Simulation summary

transition-state theory on rev-vdW-DF2//r2SCAN+rVV10 run on Si(100)-(2×1), with one OH and one H on each dimer, and every OH on the same side of the row, reaction O-[C3H9Si]* + MoO2Cl2 → O-MoOCl2(O[C3H9Si])* at a full inhibitor layer of (dimethylamino)trimethylsilane (bound by SiMe3(NMe2) + H* → SiC3H9* + C2H7N; 3.4 per nm²), less one molecule per cell,, 1.18 nm² cell, gas at 10 Pa (remark: not checked against measurements; the product can fall back, so it assumes a further step that takes 1 s; with estimated vibrations) finished: log₁₀ of the net reaction rate per surface site (s⁻¹) at 250 °C, side reactions ignored = -9.3, log₁₀ of the net reaction rate per surface site (s⁻¹) at 400 °C, side reactions ignored = -10.0, log₁₀ of the net reaction rate per surface site (s⁻¹) at 550 °C, side reactions ignored = -10.7
r2SCAN+rVV10 run on NiCl2(10-14) with an extra NiCl2 formula unit, added Ni atom (originally bonded to 4 Cl) carrying 2 acac (the surface has 2 Cl fewer), surface unit cell of 1.44 nm² finished: Bader net atomic charge (NAC) of Ni = 1.29 e, total Bader charge on the ligands = -1.25 e, Δz of the Ni atom (positive outward) = 0.61 Å, minimum Ni-surface bond length = 2.32 Å, number of surface atoms still bonded to the Ni atom = 1
r2SCAN + Landauer transport run on S at the asymmetric 104° grain boundary (2 -3 5)/(-1 0 -1) in MnP-type NiSi, lowest-energy structure located, 3.16 solutes per nm² (remark: this method missed its lab check on pure metals' clean boundaries; the solute changed the boundary's structure; a lower structure may exist; may not be converged) finished: ΔRA relative to the clean boundary = 0.29 fΩ m², area-specific resistance = 2.22 fΩ m², 1 − T̄ for electrons incident from the (2 -3 5) grain (T̄ = mean transmission probability) = 55.5 %, 1 − T̄ for electrons incident from the (-1 0 -1) grain (T̄ = mean transmission probability) = 58.8 %, Landauer conductance per unit area = 0.2570 ×10¹⁵ S/m²
r2SCAN on r2SCAN+rVV10 geometries run on N in place of O at the 180° domain wall on (110) in polar orthorhombic (Pca21) HfO2, with the tetragonal pattern reversed and the polar layers in register, charge -1, defect at (0.25, 0.75, 0.25) of the non-polar parent's cell, 3-fold O site, one defect per 73 Å² of wall (remark: not checked against measurements; uncorrected for its images' field, which can attract the wall) finished: E_b to the domain wall (positive if attractive) = -0.003 eV, absolute energy difference between the two domains = 0.002 eV